| Crystal | Space group | Theory | Average volume per atom [Å^3/atom] |
|---|---|---|---|
| Zn2SbI | I-42d, no. 122 | HSE06+D3 | 29.7 |
| Nb3ON3 | I-43m | r²SCAN | 11.6 |